DFT results

Task: estimate the DFT-r2SCAN result for rhombohedral Pt2CuIn4 in R-3m.
Answer: mean atomic volume 20.8 Å³ per atom